{"compound": "near-interface Ge dangling-bond defect backed by one Ge and two Si at SiO2 on relaxed Si0.5Ge0.5(001)", "system": "0.9 Å into the Si0.5Ge0.5 from interface 1, total charge 0, reaction: Ge-H + HF → Ge-F + H2", "method": "RPBE", "remark": "one path at one site in one model; not checked against measurements", "reactant-state energy measured from the neutral passivated site and a gas-phase HF molecule at infinite separation [eV]": 0.17, "ETS − [E(neutral passivated site) + E(HF, gas)] [eV]": 1.91, "energy of the final state with respect to the neutral passivated site alone and a free HF molecule [eV]": 1.02, "reaction energy ΔEr with non-interacting reactants and non-interacting products [eV]": -0.21}
{"compound": "Si DB with Si_2O backbonding near the Al2O3/Si(001) interface", "system": "0.6 Å into the Si from interface 2, the lower (001) face of Si against Al2O3, total charge 0, reaction: Si-H + HF → Si-F + H2", "method": "DFT-HSE06", "remark": "one path at one site in one model; not checked against measurements", "reactant-state energy measured from the neutral passivated site and a gas-phase HF molecule at infinite separation [eV]": 0.19, "energy of the final state with respect to the neutral passivated site alone and a free HF molecule [eV]": -0.86, "reaction energy ΔEr with non-interacting reactants and non-interacting products [eV]": -1.15}